{"formula": "AlGe5", "sg": "#51", "case": "spin-paired calculation", "xc": "r²SCAN", "heat of formation [eV atom⁻¹]": 0.05}